* GdCoNi4 (Cmmm): GGA-PBEsol mean nearest-neighbour (NN) distance of cobalt for a coordination number of 6 2.381 Å
* NaLiCo2O4 (C2/m): GGA-PBE mean nearest-neighbour (NN) distance of cobalt for a coordination number of 6 1.945 Å